DFT results

r2SCAN+rVV10 predicts that LiBI4 in I-4 has a min. optical phonon freq. (Γ point) of 34 cm^-1 and a highest optical phonon frequency for q → 0 including the nonanalytic term of 526 cm^-1.
r2SCAN+rVV10 predicts that Cs6HTe2F in Fm-3m has a min. optical phonon freq. (Γ point) of 11 cm^-1 and a highest optical phonon frequency for q → 0 including the nonanalytic term of 754 cm^-1.